[HSE06] 4H-SiC [#186], vacancy-assisted diffusion of substitutional tin on silicon sites, path: the lowest for long-range travel within one plane, charge -2 (remark: a rival form or path lies close; the supercell may bias an open shell's anisotropy; not checked against measurements): lowest principal value of the elastic dipole difference, saddle point minus orientation-averaged ground state (positive = expansive) = -16.3 eV, middle principal value of the elastic dipole difference between the transition state and the orientational average of the ground state, positive for expansion = -4.0 eV, max. principal value of the migration dipole tensor, transition state minus orientational average of the ground state (> 0 for expansion) = 14.5 eV